DFT results

monoclinic hafnia, pair made of Hf-site Lu and Hf-site Si, charge 0, spin 1/2, about C1 symmetry, nucleus: Hf with 7 O at 2.02 to 2.27 Å, 2.12 Å from the atom with the most spin / PBEsol on HSE06 geometries (remark: a lower, rearranged state exists) / site spin magnetisation (Voronoi-cell integration) -0.010 electrons
3C-silicon carbide, pair made of Si-site Al and Si-site B, 3C polytype, charge -1, spin 1/2, about Cs symmetry, nucleus: C with 1 B at 1.69 Å, 2 Si at 1.89 Å and 1 Al at 2.12 Å, with the most spin / r²SCAN on HSE06 geometries / site spin magnetisation (Voronoi-cell integration) 0.353 electrons